At the GGA-PBEsol level, BaIrGa2 (P63/mmc) (remark: without LO-TO splitting) shows a highest optical phonon frequency at Γ of 202 cm⁻¹.
At the PET-MAD-S 1.6 (machine-learned potential) level, orthorhombic Al3Ga2PAs4 (#44) (remark: without LO-TO splitting) shows a highest optical phonon frequency at Γ of 423 cm⁻¹.
At the EAM (force field) level, tetragonal Cu4NiPt5 (#123) (remark: without LO-TO splitting) shows a highest optical phonon frequency at Γ of 244 cm⁻¹.
At the MACE-MPA-0 (machine-learned potential) level, tetragonal Ga2Ni4Sr (#140) (remark: without LO-TO splitting) shows a highest optical phonon frequency at Γ of 232 cm⁻¹.
According to PET-MAD-S 1.6 (machine-learned potential), orthorhombic SnAg2SSe2 (#36) (remark: without LO-TO splitting) has a highest optical phonon frequency at Γ of 285 cm⁻¹.
At the rVV10 level, rhombohedral SnCu2Cl6 (#148) (remark: without LO-TO splitting) shows a highest optical phonon frequency at Γ of 268 cm⁻¹.
At the MACE-MPA-0 (machine-learned potential) level, double perovskite CrCa2SbO6 (remark: without LO-TO splitting) shows a highest optical phonon frequency at Γ of 718 cm⁻¹.
At the GGA-PBEsol level, trigonal GaB2P2Sb (#156) (remark: without LO-TO splitting) shows a highest optical phonon frequency at Γ of 725 cm⁻¹.
At the PET-OMAD-S (machine-learned potential) level, orthorhombic Au2ZrMg3 (#26) (remark: doubtful: it relaxed to a cell whose proportions differ from the given one's by over 8%; without LO-TO splitting) shows a highest optical phonon frequency at Γ of 283 cm⁻¹.
At the MACE-MPA-0 (machine-learned potential) level, ScIn3AlN5 (Imm2) (remark: without LO-TO splitting) shows a highest optical phonon frequency at Γ of 634 cm⁻¹.
At the GGA-PBEsol level, hexagonal AlNb4C2P (#187) (remark: without LO-TO splitting) shows a highest optical phonon frequency at Γ of 636 cm⁻¹.
At the MACE-MPA-0 (machine-learned potential) level, tetragonal Zn3Cu2Nb (#123) (remark: doubtful: it relaxed to a cell whose proportions differ from the given one's by over 8%; without LO-TO splitting) shows a highest optical phonon frequency at Γ of 218 cm⁻¹.
At the SevenNet-0 (machine-learned potential) level, YSc2PtGa3Ge2 (Amm2) (remark: without LO-TO splitting) shows a highest optical phonon frequency at Γ of 178 cm⁻¹.
According to SevenNet-l3i5 (machine-learned potential), tetragonal ZnMn2V (#123) (remark: doubtful: it relaxed to a cell whose proportions differ from the given one's by over 8%; without LO-TO splitting) has a highest optical phonon frequency at Γ of 285 cm⁻¹.
At the GGA-PBEsol level, tetragonal IrFe7 (#139) (remark: without LO-TO splitting) shows a highest optical phonon frequency at Γ of 300 cm⁻¹.
At the MACE-MPA-0 (machine-learned potential) level, tetragonal ZnSrBa2 (#99) (remark: without LO-TO splitting) shows a highest optical phonon frequency at Γ of 93 cm⁻¹.
At the GGA-PBEsol level, tetragonal RhFeTi4 (#123) (remark: without LO-TO splitting) shows a highest optical phonon frequency at Γ of 346 cm⁻¹.
According to GGA-PBEsol, ScPtNiGa (P63mc) (remark: without LO-TO splitting) has a highest optical phonon frequency at Γ of 238 cm⁻¹.
According to GGA-PBEsol, tetragonal LiRbBr2 (#129) (remark: without LO-TO splitting) has a highest optical phonon frequency at Γ of 369 cm⁻¹.
At the PET-MAD-S 1.6 (machine-learned potential) level, orthorhombic TaZr3Si2 (#42) (remark: without LO-TO splitting) shows a highest optical phonon frequency at Γ of 347 cm⁻¹.
According to MACE-MPA-0 (machine-learned potential), hexagonal Ni6TiGe6 (#191) (remark: without LO-TO splitting) has a highest optical phonon frequency at Γ of 340 cm⁻¹.
According to PET-MAD-S 1.6+D3(BJ) (machine-learned potential), tetragonal Al2GaBN4 (#82) (remark: without LO-TO splitting) has a highest optical phonon frequency at Γ of 810 cm⁻¹.
According to GGA-PBEsol, hexagonal Cu3Sr (#194) (remark: without LO-TO splitting) has a highest optical phonon frequency at Γ of 237 cm⁻¹.
At the GGA-PBEsol level, tetragonal ZnLaSi (#119) (remark: without LO-TO splitting) shows a highest optical phonon frequency at Γ of 400 cm⁻¹.